ordered CdS0.5Te0.375Se0.125 in P3m1, #156 by PBEsol+D3(BJ) (remark: doubtful: it includes the strain energy of another functional's geometry) -> ΔE_mix vs. P3m1 Cd2SSe and P3m1 Cd2STe 1.078 meV atom⁻¹
ordered CdS0.5Te0.25Se0.25 in Pm, #6 by PBEsol+D3(BJ) (remark: doubtful: it includes the strain energy of another functional's geometry) -> ΔE_mix vs. P3m1 Cd2SSe and P3m1 Cd2STe 1.792 meV atom⁻¹